According to r2SCAN+rVV10, the (110) surface of MgScHfFe (space group P4mm) (4.3 Å film) has a density of states within about 0.2 eV of the Fermi level of 0.898 states/eV per atom.

At the DFT-r2SCAN level, Mg2AgGaSe2S2 (space group Fmm2) (remark: doubtful: two programs disagree under PBEsol) shows a hole mass (harmonic mean over directions) of 1.895 m_e.

According to DFT-r2SCAN, tetragonal AuCu₄ (110) (space group I4/m) (slab thickness = 12.4 Å) has a surface energy of 1.72 J/m². Experiment gives Cu0.8Au0.2 (alloy) a mean surface energy of 1.16 J/m² (1123 K).

At the DFT-PBEsol level, neutral antisite Zr on the Hf sublattice (Zr_Hf) (site 3 of 3) in monoclinic Hf₆ZrN₇ (space group C2/m) (42 atoms per supercell, pure elements as reference) (remark: doubtful: it relaxed to a cell whose proportions differ from the given one's by over 8%) shows a formation energy of -0.16 eV.